Simulation summary

TaNi6As [P4/mmm] / r2SCAN-L / density of states within about 0.2 eV of the Fermi level 0.748 states/eV per atom
V4FeTe4 [I4/m] / DFT-PBEsol / density of states within about 0.2 eV of the Fermi level 0.598 states/eV per atom / spin polarisation near the Fermi level 10.53 % / largest spin moment on one atom 1.693 μB
HfNi4Au [F-43m] / DFT-HSE06 / density of states within about 0.2 eV of the Fermi level 0.420 states/eV per atom / shear modulus (Hill average) 95.13 GPa / Young's modulus (Hill average) 246.8 GPa / elastic constant C11 313.9 GPa / elastic constant C12 146.9 GPa / elastic constant C44 103.8 GPa
Pd2Si [Fm-3m] / vdW-DF3-opt1 / density of states within about 0.2 eV of the Fermi level 0.591 states/eV per atom / mean Fermi velocity 5.603 10⁵ m/s
Lu2Pt3Pd3 [Pmmm] / DFT-PBEsol / density of states within about 0.2 eV of the Fermi level 0.775 states/eV per atom
RuNi5Cu2 [P-6m2] / GAM / density of states within about 0.2 eV of the Fermi level 1.606 states/eV per atom / spin polarisation near the Fermi level -71.05 % / largest spin moment on one atom 0.735 μB
CdSc2Zr [P4/mmm] / DFT-r2SCAN / density of states within about 0.2 eV of the Fermi level 0.951 states/eV per atom / mean Fermi velocity 2.586 10⁵ m/s
ScTaCoSi2 [C2/m], external pressure of 4 GPa / BEEF-vdW / density of states within about 0.2 eV of the Fermi level 0.661 states/eV per atom